crystal & space group & method & remark & ΔE$_{mix}$ vs. P2/m CoFePdNi and P2/m CoFePtNi [meV atom⁻¹] \\
\hline
Co$_4$Fe$_4$PdPt$_3$Ni$_4$ & C2/m, monoclinic & BEEF-vdW & doubtful: it includes the strain energy of another functional's geometry & -0.295 \\